{"formula": "Cu(CH₃CH(CH₃)NC(CH₃)NC(CH₃)CH₃) on the Cu(111) surface", "xc": "rev-vdW-DF2", "remark": "this method missed its lab check", "ΔE_form (ref. Cu(s), CH₄(g), NH₃(g), H₂(g)) [eV]": 6.78}